| Crystal | Space group | Theory | Mean atomic volume [Å³/atom] |
|---|---|---|---|
| Al4Se3S3 | P1 | PBE0 | 24 |